Calculated properties

beta-AlNi, -0.8% uniaxial strain along [001]
functional: r²SCAN
density of states within about 0.2 eV of the Fermi energy: 0.397 states/eV per atom
average Fermi velocity: 7.626 10⁵ m/s
E_strain: 0.166 meV atom⁻¹
σ_uniaxial (tensile > 0): -0.566 GPa

Bi2Ba2Te5 in P-3m1, trigonal
functional: DFT-LDA
density of states within about 0.2 eV of the Fermi energy: 0.987 states/eV per atom

Na4AgAlSn2 in C2/m, +1% uniaxial strain along [001]
functional: GGA-PBEsol
remark: doubtful
density of states within about 0.2 eV of the Fermi energy: 0.156 states/eV per atom

WMo3N2 in Imm2
functional: r²SCAN+rVV10
density of states within about 0.2 eV of the Fermi energy: 0.531 states/eV per atom

NiPd in P-6m2, hexagonal, -0.75% biaxial strain in the (10-10) plane
functional: GGA-PBEsol
density of states within about 0.2 eV of the Fermi energy: 1.964 states/eV per atom
average Fermi velocity: 2.025 10⁵ m/s
spin polarisation near the Fermi level: -83.14 %
largest local spin magnetic moment μ_spin: 0.874 μB

Si7C in Amm2, orthorhombic, -2.4% biaxial strain in the (001) plane
functional: GGA-PBE
density of states within about 0.2 eV of the Fermi energy: 0.094 states/eV per atom
E_strain: 12.09 meV atom⁻¹
direction-averaged in-plane stress σip (positive for tension): -4.616 GPa

MgCdCu2O4 in Pm
functional: GGA-PBEsol
density of states within about 0.2 eV of the Fermi energy: 0.670 states/eV per atom
spin polarisation near the Fermi level: -35.82 %
largest local spin magnetic moment μ_spin: 0.422 μB

ordered Sn0.25Si0.625Ge0.125 in P3m1, trigonal
functional: PBEsol+SOC
density of states within about 0.2 eV of the Fermi energy: 0.077 states/eV per atom

Bi2In2Pd3 in C2/m, monoclinic, on the lattice of Ni3In2Bi2
functional: GGA-PBEsol
density of states within about 0.2 eV of the Fermi energy: 0.381 states/eV per atom

CdSnS2 in P4/mmm, tetragonal
functional: rVV10
density of states within about 0.2 eV of the Fermi energy: 0.182 states/eV per atom
average Fermi velocity: 6.714 10⁵ m/s

rock salt InTe, -3.6% biaxial strain in the (001) plane, other dimensions held
functional: PBE+D3(BJ)
density of states within about 0.2 eV of the Fermi energy: 0.404 states/eV per atom
average Fermi velocity: 10.61 10⁵ m/s
E_strain: 33.53 meV atom⁻¹
direction-averaged in-plane stress σip (positive for tension): -5.410 GPa

In5Cu2 in I4/mmm, tetragonal, at 8 GPa
functional: GGA-PBE
density of states within about 0.2 eV of the Fermi energy: 0.407 states/eV per atom

HgZnTe2 in R-3m
functional: SCAN
density of states within about 0.2 eV of the Fermi energy: 0.585 states/eV per atom
average Fermi velocity: 6.472 10⁵ m/s

NiAs-type CrTe, +2% uniaxial strain along [11-20]
functional: WC
density of states within about 0.2 eV of the Fermi energy: 0.483 states/eV per atom
average Fermi velocity: 3.777 10⁵ m/s
spin polarisation near the Fermi level: 59.44 %
largest local spin magnetic moment μ_spin: 3.744 μB
expt.: unstrained CrTe (NiAs type, P63/mmc): ordered moment 2.45 μB (for Cr)

AlPtMo3Nb3 in R3, rhombohedral
functional: r²SCAN
density of states within about 0.2 eV of the Fermi energy: 1.183 states/eV per atom

TaTiBa2O6 in P4/mmm, tetragonal, +2.4% uniaxial strain along [001], other dimensions held
functional: r²SCAN
density of states within about 0.2 eV of the Fermi energy: 0.254 states/eV per atom
E_strain: 6.204 meV atom⁻¹
σ_uniaxial (tensile > 0): 6.340 GPa

In2Ni3Sb2 in C2/m, monoclinic, +3% biaxial strain in the (001) plane, other dimensions held
functional: r²SCAN
density of states within about 0.2 eV of the Fermi energy: 0.376 states/eV per atom
E_strain: 20.09 meV atom⁻¹
direction-averaged in-plane stress σip (positive for tension): 5.665 GPa

W2Nb in Fmmm, orthorhombic, +0.8% biaxial strain in the (001) plane
functional: GGA-PBE
density of states within about 0.2 eV of the Fermi energy: 0.464 states/eV per atom
average Fermi velocity: 7.680 10⁵ m/s
E_strain: 2.555 meV atom⁻¹
direction-averaged in-plane stress σip (positive for tension): 3.062 GPa

L12 Zn3Ti
functional: WC
density of states within about 0.2 eV of the Fermi energy: 0.755 states/eV per atom
average Fermi velocity: 3.669 10⁵ m/s

GaCuSeTe in P4/mmm, tetragonal
functional: vdW-DF-C09
density of states within about 0.2 eV of the Fermi energy: 0.441 states/eV per atom
average Fermi velocity: 7.084 10⁵ m/s

face-centered cubic Au
functional: GGA-PBEsol
density of states within about 0.2 eV of the Fermi energy: 0.296 states/eV per atom
average Fermi velocity: 13.08 10⁵ m/s

Mo2N in R-3m, rhombohedral
functional: LAK
density of states within about 0.2 eV of the Fermi energy: 0.526 states/eV per atom
average Fermi velocity: 3.970 10⁵ m/s

Fe6GaSn in P-6m2, spins ferromagnetic
functional: GGA-PBE
density of states within about 0.2 eV of the Fermi energy: 0.577 states/eV per atom
spin polarisation near the Fermi level: -24.20 %
largest local spin magnetic moment μ_spin: 2.250 μB

monoclinic BaBiO3 in C2/m, +0.5% biaxial strain in the (001) plane
functional: GGA-PBEsol
density of states within about 0.2 eV of the Fermi energy: 0.037 states/eV per atom
E_strain: 0.340 meV atom⁻¹
direction-averaged in-plane stress σip (positive for tension): 0.838 GPa

Cu3BaO4 in Cmmm, orthorhombic, +3% biaxial strain in the (001) plane
functional: DFT-LDA
density of states within about 0.2 eV of the Fermi energy: 0.401 states/eV per atom
direction-averaged in-plane stress σip (positive for tension): 10.33 GPa

A15 PtNb3 in Pm-3n, cubic, -1% biaxial strain in the (001) plane
functional: GGA-PBEsol
density of states within about 0.2 eV of the Fermi energy: 1.190 states/eV per atom
E_strain: 5.116 meV atom⁻¹
direction-averaged in-plane stress σip (positive for tension): -4.874 GPa

eta carbide (Fe2C), spins ferromagnetic
functional: GGA-PBE
density of states within about 0.2 eV of the Fermi energy: 0.800 states/eV per atom
spin polarisation near the Fermi level: -51.25 %
largest local spin magnetic moment μ_spin: 1.577 μB

ScSn3Si4 in Pm-3m, +0.75% biaxial strain in the (001) plane
functional: GGA-PBEsol
density of states within about 0.2 eV of the Fermi energy: 0.594 states/eV per atom
E_strain: 1.247 meV atom⁻¹
direction-averaged in-plane stress σip (positive for tension): 1.210 GPa

Mn2NF in R-3m
functional: GGA-PBE
remark: not the ground state
density of states within about 0.2 eV of the Fermi energy: 0.534 states/eV per atom
average Fermi velocity: 2.596 10⁵ m/s
largest local spin magnetic moment μ_spin: 2.902 μB

Pb2NiCu2Ag3 in Amm2, orthorhombic
functional: r²SCAN
density of states within about 0.2 eV of the Fermi energy: 0.366 states/eV per atom

TaAlHfN3 in P3m1, trigonal
functional: DFT-LDA
density of states within about 0.2 eV of the Fermi energy: 0.192 states/eV per atom

CuPt2FeO4 in C2/m, +3% biaxial strain in the (010) plane, other dimensions held
functional: GGA-PBE
density of states within about 0.2 eV of the Fermi energy: 0.616 states/eV per atom
spin polarisation near the Fermi level: -17.66 %
largest local spin magnetic moment μ_spin: 1.585 μB
direction-averaged in-plane stress σip (positive for tension): 12.23 GPa